| Compound | Space group | System | Functional | Remark | Result |
|---|---|---|---|---|---|
| Pt5Li | C2/m | - | HSE06 | - | density of states within about 0.2 eV of the Fermi level 0.572 states/eV per atom |
| ordered Sn0.5Ge0.5O2 | Cmmm | - | evGW@r²SCAN | - | calculated smallest direct gap 3.719 eV |
| Sc2CF2 | R-3m | - | rVV10 | - | volume 13 Å³/atom |
| V2AgPd5 | I4/mmm | - | PBEsol | not the ground state | bulk modulus 194 GPa |
| CsLiPbF6 | P312 | - | SCAN+rVV10 | - | calculated band gap 4.2 eV |
| KMgCuS2 | P2/c | +1.5% [001]/[010] shear strain | HSE06 | - | calculated band gap 3.7 eV |
| MnPd2PtO6 | Cmmm | - | PBEsol | - | lowest optical phonon at the zone centre (negative if imaginary) 46.57 cm⁻¹ |
| ordered Hf1.5ZrTi0.5Sn | Fmmm | - | PET-OMat-S (machine-learned potential) | - | transverse speed of sound in a polycrystal 1.726 km/s; elastic Debye temperature 208.6 K |
| Cd5S4Se | R3m | at 2 GPa | HSE06 | - | change in volume -3.194 % |
| Na2In2OSe3 | C2 | on the lattice of Na2Ga2OSe3 | PBEsol | doubtful | mean electronic relative permittivity 5.861; long-wavelength refractive index (mean over directions) 2.421 |
| Y3InS6 | R3 | - | PBEsol | without LO-TO splitting | highest zone-center phonon 322 cm-1 |
| Li2CdGeSe2S2 | P1 | - | PBEsol | - | electron effective mass 0.30 m_e |